First-principles data

Formula & System & Theory & Remark & Reaction energy (each species adsorbed separately) [eV] \\
\hline
dissociation of adsorbed CN into C and N adatoms on Ir(111) at an initial N coverage of 5.8 nm⁻² & slab area 1.03 × 10⁻¹⁴ cm² per cell & rev-vdW-DF2 & not checked against measurements & 1.16 \\